Relaxed structures from a DFT study of interstitial B at the metastable form of the coincidence interface of C54 TiSi2(001) with N-terminated TiN(111)

They can include metastable forms and reference structures, such as a clean host or a free molecule. Learned potentials proposed many of the starting structures, and made any amorphous part.

A slab (BN76Si80Ti97, net moment 0.7 μB), relaxed in r2SCAN with the first 59 atoms held:
254
Lattice="11.873 4.1324 0 2.3153 12.3972 0 0 0 33.23" pbc="T T F"
Ti 6.681 12.847 12.448
Ti 1.513 0.639 12.522
Ti 5.979 2.877 12.541
Ti 7.616 5.262 12.514
Ti 4.733 5.464 12.549
Ti 12.098 7.407 12.549
Ti 9.21 7.651 12.517
Ti 6.356 7.856 12.505
Ti 3.435 8.077 12.505
Ti 7.928 10.238 12.548
Ti 5.11 10.427 12.481
Ti 3.102 3.053 12.57
Ti 10.534 5.026 12.566
Ti 1.791 5.681 12.616
Ti 10.799 10.035 12.579
Ti 2.23 10.663 12.608
Ti 12.423 12.433 12.615
Ti 9.538 12.677 12.582
Ti 11.206 15.053 12.567
N 4.486 2.087 13.59
N 1.609 2.26 13.645
N 10.602 6.675 13.614
N 7.726 6.929 13.596
N 1.984 7.333 13.628
N 6.113 4.529 13.705
N 6.452 9.472 13.668
N 5.291 12.108 13.702
N 9.004 4.4 13.827
N 9.258 9.31 13.815
N 3.703 9.65 13.781
N 10.833 11.763 13.75
N 7.948 11.984 13.769
N 2.391 12.278 13.806
N 9.711 14.342 13.759
N 12.093 9.033 13.856
N 12.606 14.183 13.867
N 3.217 4.712 14.22
N 4.814 7.095 14.188
Si 4.128 8.533 15.147
Ti 4.155 11.219 15.131
Si 6.618 12.36 15.052
Ti 9.077 11.016 15.167
Si 8.97 5.514 15.3
Ti 6.744 7.011 15.324
Ti 11.276 15.274 15.314
Si 1.839 1.852 15.378
Ti 4.311 2.91 15.352
Si 6.627 4.293 15.409
Si 4.253 5.746 15.351
Ti 11.431 7.12 15.373
Si 9.136 8.355 15.383
Si 6.536 9.832 15.397
Si 11.361 12.067 15.446
Si 13.204 13.62 15.448
Si 9.004 14.188 15.393
Si 11.645 4.557 15.455
Ti 1.834 7.019 15.526
Si 11.561 9.672 15.485
Si 1.997 4.238 15.583
N 4.492 2.131 6.512
N 1.606 2.35 6.52
N 8.991 4.295 6.523
N 6.107 4.516 6.523
N 3.222 4.738 6.53
N 10.604 6.695 6.522
N 7.722 6.906 6.512
N 4.834 7.121 6.518
N 1.954 7.342 6.543
N 12.217 9.093 6.538
N 9.342 9.304 6.518
N 6.456 9.517 6.503
N 3.566 9.732 6.517
N 10.96 11.694 6.539
N 8.079 11.915 6.509
N 5.188 12.133 6.5
N 2.306 12.348 6.519
N 12.568 14.083 6.536
N 9.697 14.304 6.526
Ti 2.987 1.401 7.331
Ti 11.981 5.747 7.349
Ti 9.1 5.964 7.343
Ti 6.218 6.186 7.342
Ti 7.836 8.576 7.332
Ti 4.951 8.792 7.333
Ti 9.45 10.969 7.347
Ti 6.569 11.188 7.317
Ti 3.688 11.401 7.332
Ti 8.185 13.583 7.337
Ti 7.484 3.575 7.351
Ti 4.6 3.795 7.351
Ti 1.721 4.011 7.361
Ti 3.334 6.402 7.363
Ti 10.717 8.356 7.354
Ti 2.071 9.008 7.37
Ti 12.329 10.752 7.383
Ti 11.067 13.358 7.368
Ti 12.682 15.75 7.355
N 1.493 0.676 8.874
N 5.998 2.849 8.876
N 3.106 3.077 8.881
N 10.495 5.024 8.886
N 7.62 5.236 8.879
N 4.72 5.457 8.894
N 1.838 5.677 8.906
N 12.101 7.426 8.885
N 9.222 7.636 8.881
N 6.335 7.842 8.867
N 3.453 8.063 8.886
N 10.834 10.031 8.911
N 7.962 10.245 8.867
N 5.07 10.464 8.857
N 2.19 10.673 8.89
N 12.447 12.419 8.912
N 9.58 12.639 8.891
N 6.693 12.862 8.865
N 11.199 15.027 8.9
Ti 4.495 2.157 10.019
Ti 1.605 2.348 10.042
Ti 9 4.295 10.035
Ti 10.61 6.686 10.038
Ti 7.711 6.892 10.024
Ti 4.83 7.115 10.024
Ti 9.339 9.3 10.03
Ti 6.451 9.513 10.016
Ti 3.571 9.724 10.036
Ti 8.079 11.912 10.008
Ti 5.183 12.124 9.986
Ti 9.698 14.315 10.037
Ti 6.108 4.52 10.07
Ti 3.227 4.74 10.069
Ti 1.956 7.326 10.096
Ti 12.222 9.088 10.064
Ti 10.96 11.697 10.091
Ti 2.311 12.333 10.059
Ti 12.584 14.076 10.069
N 6.578 11.177 11.228
N 2.992 1.411 11.26
N 7.504 3.575 11.299
N 4.599 3.806 11.309
N 1.727 4.014 11.32
N 12.001 5.738 11.29
N 9.12 5.966 11.294
N 6.206 6.177 11.291
N 3.331 6.391 11.328
N 10.719 8.376 11.299
N 7.827 8.577 11.267
N 4.96 8.772 11.255
N 2.069 9.005 11.328
N 9.433 10.984 11.322
N 3.706 11.385 11.295
N 11.064 13.375 11.332
N 8.192 13.595 11.264
N 12.706 15.745 11.328
N 12.322 10.753 11.353
Ti 3.025 9.061 17.386
Ti 7.819 9.08 17.439
Si 7.784 11.811 17.424
Ti 10.165 13.198 17.43
Ti 5.475 13.25 17.383
Si 7.786 3.543 17.539
Ti 5.462 4.991 17.485
Ti 10.213 4.958 17.455
Si 7.915 6.382 17.549
Si 5.428 7.721 17.495
Si 10.207 10.437 17.53
Si 5.459 10.574 17.481
Si 3.006 11.777 17.46
Si 12.566 14.671 17.521
Si 5.506 2.246 17.58
Si 0.784 2.273 17.613
Si 3.12 3.592 17.598
Si 3.151 6.333 17.564
Si 10.189 7.672 17.577
Ti 12.633 9.092 17.648
Si 12.509 11.757 17.701
Ti 0.729 0.789 19.636
Si 10.168 3.596 19.622
Si 10.244 6.335 19.643
Si 5.522 6.383 19.64
Si 3.039 7.726 19.637
Si 7.811 7.706 19.641
Ti 5.449 9.113 19.618
Si 3.121 10.466 19.586
Si 7.855 10.497 19.606
Si 10.152 11.813 19.627
Si 5.391 11.851 19.604
Si 10.213 14.59 19.634
Si 3.125 2.193 19.653
Si 0.702 3.543 19.729
Si 5.43 3.571 19.664
Ti 3.109 4.978 19.709
Ti 7.835 4.954 19.664
Ti 10.208 9.092 19.687
Ti 7.802 13.207 19.651
Ti 12.563 13.246 19.683
Si 12.631 10.475 19.768
Si 9.065 4.241 21.748
Si 11.402 5.631 21.743
Ti 13.742 15.273 21.681
Si 4.267 1.533 21.796
Ti 1.932 2.891 21.835
Ti 6.682 2.886 21.761
Si 6.625 5.636 21.817
Ti 4.271 7.015 21.759
Ti 9.056 7.041 21.783
Si 1.913 8.409 21.831
Si 6.672 8.403 21.767
Si 11.421 8.476 21.811
Si 4.233 9.792 21.774
Si 8.963 9.773 21.824
Ti 6.598 11.155 21.754
Ti 11.359 11.168 21.818
Si 9.047 12.529 21.795
Si 4.277 12.554 21.8
Si 11.31 13.848 21.831
Si 4.324 4.271 21.853
Si 1.912 5.617 21.903
Si 11.48 4.227 23.771
Si 4.287 8.38 23.796
Si 9.075 5.566 23.851
Si 4.471 5.68 23.9
Ti 11.34 7.069 23.875
Si 8.847 8.428 23.915
Si 6.756 9.763 23.868
Si 11.611 9.79 23.943
Si 6.585 12.582 23.915
Si 8.756 13.841 23.86
Si 13.648 14.052 23.852
Ti 11.338 15.283 23.947
Si 1.807 1.488 23.977
Si 1.732 4.229 24.018
Si 6.743 4.258 23.962
Ti 1.997 7.049 24.049
Ti 6.688 7.031 24.025
Ti 4.286 11.138 24
Ti 8.97 11.124 24.036
Si 11.611 12.456 24.01
Ti 4.256 2.92 24.05
Si 3.071 5.131 25.716
Si 3.01 9.053 25.692
Si 10.213 9.08 25.679
Si 10.05 12.878 25.655
Si 5.489 8.962 25.808
Ti 10.588 4.96 25.911
Si 6.566 11.133 25.918
Si 8.434 6.35 26.016
Ti 12.314 14.111 26.047
Si 0.756 2.428 26.058
Ti 6.461 2.61 26.095
Ti 5.755 5.143 26.061
B 10.5 7.145 26.077
Ti 5.336 13.402 26.053
Si 8.464 3.914 26.583
Si 4.078 3.22 26.708

A slab (N76Si80Ti97, net moment 0.8 μB), relaxed in r2SCAN with the first 59 atoms held:
253
Lattice="11.873 4.1324 0 2.3153 12.3972 0 0 0 33.23" pbc="T T F"
Ti 6.681 12.847 12.448
Ti 1.513 0.639 12.522
Ti 5.979 2.877 12.541
Ti 7.616 5.262 12.514
Ti 4.733 5.464 12.549
Ti 12.098 7.407 12.549
Ti 9.21 7.651 12.517
Ti 6.356 7.856 12.505
Ti 3.435 8.077 12.505
Ti 7.928 10.238 12.548
Ti 5.11 10.427 12.481
Ti 3.102 3.053 12.57
Ti 10.534 5.026 12.566
Ti 1.791 5.681 12.616
Ti 10.799 10.035 12.579
Ti 2.23 10.663 12.608
Ti 12.423 12.433 12.615
Ti 9.538 12.677 12.582
Ti 11.206 15.053 12.567
N 4.486 2.087 13.59
N 1.609 2.26 13.645
N 10.602 6.675 13.614
N 7.726 6.929 13.596
N 1.984 7.333 13.628
N 6.113 4.529 13.705
N 6.452 9.472 13.668
N 5.291 12.108 13.702
N 9.004 4.4 13.827
N 9.258 9.31 13.815
N 3.703 9.65 13.781
N 10.833 11.763 13.75
N 7.948 11.984 13.769
N 2.391 12.278 13.806
N 9.711 14.342 13.759
N 12.093 9.033 13.856
N 12.606 14.183 13.867
N 3.217 4.712 14.22
N 4.814 7.095 14.188
Si 4.128 8.533 15.147
Ti 4.155 11.219 15.131
Si 6.618 12.36 15.052
Ti 9.077 11.016 15.167
Si 8.97 5.514 15.3
Ti 6.744 7.011 15.324
Ti 11.276 15.274 15.314
Si 1.839 1.852 15.378
Ti 4.311 2.91 15.352
Si 6.627 4.293 15.409
Si 4.253 5.746 15.351
Ti 11.431 7.12 15.373
Si 9.136 8.355 15.383
Si 6.536 9.832 15.397
Si 11.361 12.067 15.446
Si 13.204 13.62 15.448
Si 9.004 14.188 15.393
Si 11.645 4.557 15.455
Ti 1.834 7.019 15.526
Si 11.561 9.672 15.485
Si 1.997 4.238 15.583
N 4.492 2.131 6.512
N 1.606 2.35 6.52
N 8.991 4.295 6.523
N 6.107 4.516 6.523
N 3.222 4.738 6.531
N 10.604 6.695 6.522
N 7.722 6.906 6.512
N 4.834 7.121 6.518
N 1.954 7.342 6.543
N 12.217 9.093 6.538
N 9.342 9.304 6.518
N 6.456 9.517 6.503
N 3.566 9.732 6.517
N 10.96 11.694 6.539
N 8.079 11.915 6.509
N 5.188 12.133 6.5
N 2.306 12.348 6.519
N 12.568 14.083 6.536
N 9.697 14.304 6.526
Ti 2.987 1.401 7.331
Ti 11.981 5.747 7.349
Ti 9.1 5.964 7.343
Ti 6.218 6.186 7.342
Ti 7.836 8.576 7.332
Ti 4.951 8.792 7.333
Ti 9.45 10.969 7.347
Ti 6.569 11.188 7.317
Ti 3.688 11.401 7.332
Ti 8.185 13.583 7.337
Ti 7.484 3.576 7.351
Ti 4.6 3.795 7.351
Ti 1.721 4.011 7.361
Ti 3.334 6.402 7.363
Ti 10.717 8.356 7.354
Ti 2.071 9.008 7.37
Ti 12.329 10.752 7.383
Ti 11.067 13.358 7.368
Ti 12.682 15.75 7.356
N 1.493 0.676 8.874
N 5.998 2.849 8.876
N 3.105 3.077 8.881
N 10.495 5.024 8.886
N 7.62 5.236 8.88
N 4.72 5.457 8.894
N 1.838 5.677 8.906
N 12.101 7.426 8.886
N 9.222 7.636 8.881
N 6.335 7.842 8.867
N 3.453 8.063 8.886
N 10.834 10.031 8.911
N 7.962 10.245 8.867
N 5.07 10.464 8.858
N 2.19 10.673 8.89
N 12.447 12.419 8.912
N 9.579 12.639 8.891
N 6.693 12.863 8.865
N 11.199 15.027 8.9
Ti 4.495 2.157 10.019
Ti 1.605 2.348 10.042
Ti 9 4.295 10.035
Ti 10.609 6.686 10.038
Ti 7.711 6.892 10.024
Ti 4.83 7.116 10.024
Ti 9.339 9.3 10.03
Ti 6.451 9.513 10.016
Ti 3.571 9.724 10.036
Ti 8.079 11.912 10.008
Ti 5.183 12.124 9.986
Ti 9.698 14.315 10.037
Ti 6.108 4.52 10.07
Ti 3.228 4.74 10.069
Ti 1.956 7.326 10.095
Ti 12.222 9.088 10.065
Ti 10.96 11.697 10.091
Ti 2.311 12.333 10.059
Ti 12.584 14.076 10.069
N 6.578 11.177 11.228
N 2.993 1.411 11.26
N 7.504 3.575 11.299
N 4.599 3.806 11.309
N 1.728 4.014 11.32
N 12.001 5.738 11.29
N 9.12 5.966 11.294
N 6.207 6.177 11.291
N 3.331 6.391 11.328
N 10.719 8.376 11.299
N 7.827 8.576 11.268
N 4.96 8.772 11.256
N 2.068 9.005 11.328
N 9.433 10.984 11.322
N 3.706 11.385 11.295
N 11.063 13.375 11.332
N 8.192 13.595 11.264
N 12.706 15.745 11.328
N 12.322 10.753 11.353
Ti 3.022 9.066 17.392
Ti 7.819 9.076 17.425
Si 7.785 11.809 17.42
Ti 10.165 13.194 17.434
Ti 5.476 13.252 17.377
Si 7.787 3.536 17.539
Ti 5.46 4.991 17.482
Ti 10.212 4.951 17.46
Si 7.912 6.375 17.541
Si 5.425 7.723 17.483
Si 10.207 10.432 17.537
Si 5.454 10.58 17.473
Si 3.003 11.785 17.47
Si 12.57 14.672 17.526
Si 5.505 2.245 17.577
Si 0.786 2.267 17.618
Si 3.118 3.592 17.597
Si 3.146 6.333 17.566
Si 10.188 7.666 17.578
Ti 12.63 9.091 17.651
Si 12.507 11.76 17.701
Si 3.129 2.191 19.645
Si 10.165 3.583 19.645
Si 10.259 6.327 19.645
Si 5.502 6.384 19.628
Si 3.023 7.727 19.635
Si 7.811 7.708 19.612
Ti 5.434 9.119 19.597
Si 3.104 10.478 19.605
Si 7.868 10.486 19.585
Si 10.16 11.807 19.647
Si 5.385 11.854 19.592
Ti 7.806 13.202 19.645
Si 10.216 14.588 19.637
Ti 0.729 0.79 19.658
Si 0.692 3.543 19.732
Si 5.432 3.572 19.655
Ti 3.096 4.975 19.709
Ti 7.838 4.953 19.656
Ti 10.207 9.079 19.695
Ti 12.556 13.248 19.689
Si 12.598 10.485 19.769
Ti 4.251 7.023 21.75
Ti 9.032 7.036 21.744
Si 6.66 8.408 21.71
Ti 6.616 11.146 21.713
Ti 13.747 15.308 21.734
Si 4.282 1.53 21.778
Ti 1.934 2.896 21.825
Ti 6.682 2.891 21.761
Si 4.316 4.265 21.843
Si 9.064 4.279 21.77
Si 6.598 5.632 21.771
Si 11.405 5.624 21.784
Si 1.908 8.429 21.837
Si 11.407 8.439 21.845
Si 8.956 9.745 21.827
Si 4.237 9.81 21.761
Si 4.277 12.545 21.821
Si 9.046 12.527 21.803
Si 11.309 13.862 21.84
Si 1.882 5.652 21.872
Ti 11.353 11.148 21.868
Si 4.234 8.41 23.776
Si 6.783 9.738 23.813
Si 6.649 12.515 23.837
Si 2.033 1.511 23.91
Si 11.317 4.237 23.921
Si 1.768 4.357 23.92
Si 4.391 5.668 23.878
Si 8.98 5.669 23.869
Ti 11.375 6.985 23.897
Ti 6.573 7.062 23.917
Si 8.846 8.356 23.919
Si 8.788 13.87 23.875
Si 13.63 14.043 23.862
Ti 4.281 2.928 24.047
Si 6.733 4.282 23.956
Ti 4.305 11.149 24
Ti 8.994 11.11 24.045
Si 11.587 12.491 24.031
Ti 11.313 15.313 23.954
Ti 1.952 7.06 24.052
Si 11.478 9.672 24.056
Si 3.039 5.089 25.739
Si 3.001 9.063 25.709
Si 10.042 12.906 25.689
Si 0.855 0.525 25.769
Si 10.227 8.439 25.78
Si 5.497 8.954 25.754
Si 8.083 6.624 25.913
Si 6.715 11.053 25.866
Ti 5.701 5.239 26.017
Ti 10.35 5.56 25.985
Ti 5.632 13.34 25.997
Ti 12.321 14.177 26.041
Ti 6.489 2.672 26.107
Si 8.41 4.098 26.444
Si 4.137 3.248 26.744

A slab (BN76Si80Ti97, net moment 0.7 μB), relaxed in r2SCAN with the first 59 atoms held:
254
Lattice="11.873 4.1324 0 2.3153 12.3972 0 0 0 33.23" pbc="T T F"
Ti 6.681 12.847 12.448
Ti 1.513 0.639 12.522
Ti 5.979 2.877 12.541
Ti 7.616 5.262 12.514
Ti 4.733 5.464 12.549
Ti 12.098 7.407 12.549
Ti 9.21 7.651 12.517
Ti 6.356 7.856 12.505
Ti 3.435 8.077 12.505
Ti 7.928 10.238 12.548
Ti 5.11 10.427 12.481
Ti 3.102 3.053 12.57
Ti 10.534 5.026 12.566
Ti 1.791 5.681 12.616
Ti 10.799 10.035 12.579
Ti 2.23 10.663 12.608
Ti 12.423 12.433 12.615
Ti 9.538 12.677 12.582
Ti 11.206 15.053 12.567
N 4.486 2.087 13.59
N 1.609 2.26 13.645
N 10.602 6.675 13.614
N 7.726 6.929 13.596
N 1.984 7.333 13.628
N 6.113 4.529 13.705
N 6.452 9.472 13.668
N 5.291 12.108 13.702
N 9.004 4.4 13.827
N 9.258 9.31 13.815
N 3.703 9.65 13.781
N 10.833 11.763 13.75
N 7.948 11.984 13.769
N 2.391 12.278 13.806
N 9.711 14.342 13.759
N 12.093 9.033 13.856
N 12.606 14.183 13.867
N 3.217 4.712 14.22
N 4.814 7.095 14.188
Si 4.128 8.533 15.147
Ti 4.155 11.219 15.131
Si 6.618 12.36 15.052
Ti 9.077 11.016 15.167
Si 8.97 5.514 15.3
Ti 6.744 7.011 15.324
Ti 11.276 15.274 15.314
Si 1.839 1.852 15.378
Ti 4.311 2.91 15.352
Si 6.627 4.293 15.409
Si 4.253 5.746 15.351
Ti 11.431 7.12 15.373
Si 9.136 8.355 15.383
Si 6.536 9.832 15.397
Si 11.361 12.067 15.446
Si 13.204 13.62 15.448
Si 9.004 14.188 15.393
Si 11.645 4.557 15.455
Ti 1.834 7.019 15.526
Si 11.561 9.672 15.485
Si 1.997 4.238 15.583
N 4.492 2.131 6.512
N 1.606 2.35 6.52
N 8.991 4.295 6.523
N 6.107 4.516 6.523
N 3.222 4.738 6.53
N 10.604 6.695 6.522
N 7.722 6.906 6.512
N 4.834 7.121 6.518
N 1.954 7.342 6.543
N 12.217 9.093 6.538
N 9.342 9.304 6.518
N 6.456 9.517 6.503
N 3.566 9.732 6.517
N 10.96 11.694 6.539
N 8.079 11.915 6.509
N 5.188 12.133 6.5
N 2.307 12.348 6.519
N 12.568 14.083 6.536
N 9.697 14.304 6.526
Ti 2.987 1.401 7.331
Ti 11.981 5.747 7.349
Ti 9.1 5.964 7.343
Ti 6.218 6.186 7.342
Ti 7.836 8.576 7.332
Ti 4.951 8.792 7.333
Ti 9.45 10.969 7.347
Ti 6.569 11.188 7.317
Ti 3.688 11.401 7.332
Ti 8.185 13.583 7.337
Ti 7.484 3.575 7.351
Ti 4.6 3.795 7.351
Ti 1.721 4.011 7.361
Ti 3.334 6.402 7.363
Ti 10.717 8.356 7.354
Ti 2.071 9.008 7.37
Ti 12.329 10.752 7.383
Ti 11.067 13.358 7.368
Ti 12.682 15.75 7.355
N 1.493 0.676 8.874
N 5.998 2.849 8.875
N 3.106 3.077 8.881
N 10.494 5.024 8.886
N 7.62 5.236 8.879
N 4.72 5.457 8.894
N 1.838 5.677 8.906
N 12.101 7.426 8.885
N 9.222 7.636 8.881
N 6.335 7.842 8.867
N 3.453 8.063 8.886
N 10.834 10.031 8.911
N 7.962 10.245 8.867
N 5.07 10.464 8.858
N 2.19 10.673 8.89
N 12.447 12.419 8.912
N 9.579 12.639 8.891
N 6.693 12.863 8.865
N 11.199 15.027 8.9
Ti 4.495 2.157 10.019
Ti 1.605 2.349 10.043
Ti 9 4.295 10.035
Ti 10.61 6.686 10.038
Ti 7.712 6.892 10.024
Ti 4.83 7.115 10.023
Ti 9.339 9.3 10.03
Ti 6.451 9.513 10.016
Ti 3.571 9.724 10.036
Ti 8.079 11.912 10.008
Ti 5.183 12.124 9.986
Ti 9.697 14.315 10.037
Ti 6.108 4.52 10.07
Ti 3.227 4.74 10.069
Ti 1.956 7.326 10.096
Ti 12.222 9.089 10.064
Ti 10.96 11.697 10.091
Ti 2.312 12.333 10.059
Ti 12.584 14.076 10.069
N 6.578 11.177 11.228
N 2.993 1.411 11.26
N 7.504 3.576 11.299
N 4.599 3.806 11.309
N 1.728 4.014 11.32
N 12.001 5.738 11.29
N 9.12 5.966 11.294
N 6.206 6.178 11.291
N 3.331 6.391 11.328
N 10.719 8.375 11.299
N 7.827 8.576 11.267
N 4.96 8.772 11.256
N 2.069 9.005 11.328
N 9.433 10.984 11.322
N 3.706 11.385 11.295
N 11.064 13.375 11.332
N 8.193 13.595 11.264
N 12.706 15.745 11.328
N 12.322 10.753 11.353
Ti 3.024 9.065 17.381
Ti 7.817 9.071 17.432
Si 7.787 11.819 17.405
Ti 10.164 13.201 17.438
Ti 5.478 13.255 17.369
Si 7.786 3.536 17.545
Ti 5.464 4.988 17.491
Ti 10.212 4.96 17.463
Si 7.91 6.369 17.544
Si 5.427 7.717 17.488
Si 10.206 10.435 17.533
Si 5.446 10.581 17.463
Si 2.999 11.782 17.463
Si 12.568 14.673 17.524
Si 5.506 2.25 17.584
Si 0.792 2.274 17.617
Si 3.119 3.593 17.6
Si 3.149 6.331 17.568
Si 10.185 7.671 17.58
Ti 12.629 9.091 17.65
Si 12.512 11.767 17.696
Ti 0.72 0.795 19.645
Si 3.126 2.192 19.648
Si 10.153 3.595 19.637
Si 5.503 6.385 19.637
Si 3.035 7.733 19.626
Si 7.845 7.69 19.627
Ti 5.449 9.123 19.587
Si 3.131 10.47 19.592
Si 7.862 10.497 19.551
Si 10.157 11.817 19.633
Si 5.372 11.857 19.576
Ti 7.8 13.2 19.642
Si 0.704 3.54 19.74
Si 5.438 3.563 19.687
Ti 3.108 4.972 19.718
Ti 7.84 4.954 19.665
Si 10.245 6.35 19.655
Ti 10.228 9.089 19.701
Ti 12.554 13.247 19.685
Si 10.203 14.601 19.661
Si 12.616 10.484 19.759
Si 6.684 8.407 21.679
Ti 6.609 11.134 21.677
Ti 13.739 15.268 21.681
Si 4.252 1.511 21.784
Ti 1.931 2.874 21.843
Ti 6.669 2.883 21.839
Si 9.075 4.26 21.776
Si 6.601 5.627 21.779
Si 11.4 5.688 21.769
Ti 4.243 7.034 21.762
Ti 9.026 6.974 21.831
Si 1.909 8.402 21.829
Si 4.208 9.739 21.782
Si 8.957 9.802 21.77
Ti 11.352 11.158 21.831
Si 4.268 12.526 21.794
Si 9.039 12.545 21.801
Si 11.305 13.857 21.84
Si 4.307 4.277 21.87
Si 1.88 5.668 21.851
Si 11.423 8.446 21.878
Si 11.501 4.265 23.681
Si 9.104 8.439 23.758
Si 6.409 9.698 23.766
Si 6.609 12.394 23.785
Si 13.649 14.034 23.826
Si 1.78 4.339 23.922
Si 6.793 4.453 23.924
Si 4.393 5.742 23.889
Ti 6.698 7.114 23.859
Si 8.646 13.758 23.939
Ti 11.408 15.314 23.935
Ti 11.437 7.054 24.024
Si 4.391 8.349 23.978
Si 11.544 9.815 24.013
Ti 4.284 11.122 24.003
Ti 8.956 11.101 24.019
Si 11.572 12.453 24.014
Si 1.859 1.35 24.064
Ti 4.182 2.935 24.069
Ti 1.974 7.063 24.061
Si 9.114 5.712 24.372
B 7.781 9.107 25.235
Si 3.052 9.249 25.66
Si 10 12.882 25.693
Si 3.014 5.097 25.825
Si 10.063 9.225 25.808
Si 6.695 10.848 25.847
Ti 6.818 2.896 25.915
Ti 11.543 5.012 25.927
Si 1.835 2.816 26.001
Ti 5.669 5.338 25.981
Ti 5.993 13.331 25.963
Ti 12.378 13.896 25.994
Si 7.678 7.187 26.206
Si 9.165 3.955 26.393
Si 10.01 6.878 26.439
Si 4.418 3.227 26.735
